DFT results

When Sr2GaPS5 (Pnma) (no spin) is calculated with r²SCAN+rVV10, the modulus of rigidity (G) is 21.7 GPa and the Young's modulus is 54.5 GPa.